Calculations on the (111) surface of CsDyTe4 [P4/nbm] with r2SCAN+rVV10 yield a surface energy γ of 0.45 J/m2.
Calculations on the (112̄0) facet of Ho₂ScHfRe₆Os₂ [P3m1] with r²SCAN yield a surface energy γ of 2.60 J/m2.
With r2SCAN+rVV10, we obtain for ordered Ge₀.₀₅Si₀.₉₅C [Pm] a theoretical density of 3.39 g cm⁻³, a decomposition energy (negative if stable) of 22 meV/atom and a cohesion energy of 6.53 eV atom⁻¹.
Calculations on Hf4ReMnIr2 [R-3m] with r²SCAN yield a magnetic moment of 0.00 μB/atom.
With PBEsol, we obtain for Hf₄NbC₄N [Cm] a magnetic moment of 0.00 μB/atom.
As measured, Ba2BiInS5 (Cmc21) has an optical gap of 1.55 eV (powder, 298 K, diffuse reflectance). With GW (G0W0@r2SCAN), we obtain for Ba₂BiInS₅ [Cmc2₁] (start: r²SCAN) a calculated electronic band gap of 2.59 eV.
Calculations on Ga₅O₆N [P6₃mc] with G0W0@r2SCAN yield a calculated direct–fundamental quasiparticle gap difference (G₀W₀, electron–hole interaction neglected) of 0.00 eV.
With the study of adsorption in HSE06+D4 (starting from r2SCAN+rVV10's structures), we obtain for the (11-20) surface of Ni2Mo3O8 [P63mc] (slab: large) an energy of adsorption of CO from the D4-corrected HSE06 hybrid functional of -0.76 eV.
With r²SCAN, we obtain for the (101̄0) facet of Zr₃Ti₂Si₃ [P6₃/mcm] a surface energy γ of 2.19 J/m2.
With r²SCAN, we obtain for the (001) facet of V₄N₅ [I4/m] a surface energy γ of 1.00 J/m2.
With r²SCAN, we obtain for Mn₅Si₃C [P6₃/mcm] a V/N of 11.3 Å3/atom.
Calculations on Ba₂₅PbF₅₄ [Imm2] with r²SCAN yield a magnetic moment of 0.00 μB/atom.
With RPBE, we obtain for the (0001) facet of Ru₃Be [P6₃/mmc] (slab: large) a DFT-RPBE adsorption energy E_ads of H of -0.53 eV.
With r2SCAN+rVV10, we obtain for Ba₃AuI₅ [Pnma] a magnetic moment of 0.00 μB/atom.
With r²SCAN, we obtain for RuAlSi₂P₅ [P1] a theoretical density of 3.68 g cm⁻³ and a cohesion energy of 4.44 eV atom⁻¹.
Calculations on ScTi₅N₆ [C2/m] with r²SCAN yield a bulk elastic modulus of 281 GPa.
Calculations on NbPtAl [F-43m] (compare: mixture) with RPBE against the same mixture relaxed again yield a RPBE energy relative to the mixture of competing phases of 43 meV/atom.
With r2SCAN+rVV10, we obtain for CuSbAs2 [I-42d] a theoretical density of 5.83 g cm⁻³, a decomposition energy (negative if stable) of 65 meV/atom, a cohesion energy of 3.20 eV atom⁻¹ and a density of states at the Fermi energy of 0.09 per eV per atom.
Calculations on the (112̄0) facet of CoAl₃ [P6₃/mmc] (ISPIN = 1) with r²SCAN yield a work function φ of 4.56 eV.
With r²SCAN, we obtain for CsLiCa₂Re₂O₁₀ [P4/nmm] a formation enthalpy of -2.34 eV atom⁻¹.
Calculations on SiSeS [P2₁/c] with DD-RSH-CAM with spin-orbit coupling yield a calculated DD-RSH-CAM Eg(min. direct) − Eg(fundamental) of 0.07 eV.
Calculations on YbGeF₆ [R3̄] with HSE06 yield a calculated min. direct gap of 1.55 eV.
With r²SCAN, we obtain for the (110) surface of TiGe2O6 [P42/mnm] an E_vac − E_VBM of 8.05 eV.
Calculations on LaAgOSe [P4/nmm] with r²SCAN yield a formation enthalpy of -2.22 eV atom⁻¹.
With r²SCAN, we obtain for Sc₃Hf₃Hg₂PbB₈N [P3m1] a theoretical density of 9.71 g cm⁻³, a decomposition energy (negative if stable) of 81 meV/atom, a cohesion energy of 5.87 eV atom⁻¹ and a density of states at the Fermi energy of 0.19 per eV per atom.
With r2SCAN+rVV10, we obtain for Ga₄AsPS₃ [Pca2₁] a bulk elastic modulus of 50 GPa.
With HSE06, we obtain for ordered Sn₀.₇₅Ge₀.₂₅Te [R3m] a calculated electronic band gap of 0.33 eV.
With r²SCAN, we obtain for Ti₆Al₂N [I4/mmm] (remark: the magnetic order is undecided) a highest magnetic moment on any atom of 0.10 Bohr magnetons, a Js of 0.06 T, an absolute spin polarisation at the Fermi level of 48 % and an energy by which FM order is favored over the best competing order of 0.0 meV per magnetic atom.
With the study of a defect (r2SCAN+rVV10, along one configuration coordinate), we obtain for the P_S defect in CdZnBe₃S₅ [P1] a total Huang-Rhys (HR) factor of the defect centre of 10.3 and a room-temperature linewidth of the acceptor emission band of 0.40 eV.
Calculations on MgZr [Pbcm] with r²SCAN yield a theoretical density of 4.15 g cm⁻³, a cohesion energy of 3.67 eV atom⁻¹ and a density of states at the Fermi energy of 0.774 per eV per atom.
With r2SCAN+rVV10, we obtain for the (100) surface of Li3In7P8 [I-4m2] an E_vac − E_VBM of 5.10 eV.
Calculations on SrCaRu2Al2B [I4mm] with r²SCAN yield a G-modulus of 50 GPa and an E-modulus of 118 GPa.